crystal	system	functional	result	expt.
fluorite CdF₂	-	r²SCAN+rVV10	highest phonon at Γ with LO-TO splitting 394 cm⁻¹; LO phonon at Γ 394 cm⁻¹	zone-centre LO phonon = 404 cm⁻¹ (fluorite, 298 K)
rock-salt LiCl	on the r2SCAN structure	G0W0 from PBE	calculated least direct gap 9.11 eV	band gap = 9.5 eV (approximate, exciton absorption not clearly separated, optical absorption)